First-principles data

Task: estimate the r2SCAN+rVV10 with HSE06 band edges result for a Mg3P2 (110)/InGaAs2 (112) [zincblende (110)] junction.
Answer: valence band offset of Mg3P2 with respect to InGaAs2 -1.10 eV and conduction band offset of Mg3P2 with respect to InGaAs2 0.572 eV

Q: What does r2SCAN+rVV10 with HSE06 band edges give for a rhombohedral LaAlO3 (11-20)/InP (110) junction?
A: The valence band offset of LaAlO3 with respect to InP is -2.61 eV and the conduction band offset of LaAlO3 with respect to InP is 1.25 eV.

Q: What does r2SCAN+rVV10 with HSE06 band edges give for a SrO (100)/CaGeN2 (100) junction?
A: The valence band offset of SrO with respect to CaGeN2 is -0.774 eV and the conduction band offset of SrO with respect to CaGeN2 is -0.00827 eV.

Task: estimate the r2SCAN+rVV10 with HSE06 band edges result for an AgLaOS (001)/MgCN2 (01-12) junction.
Answer: valence band offset of AgLaOS with respect to MgCN2 1.08 eV and conduction band offset of AgLaOS with respect to MgCN2 -1.55 eV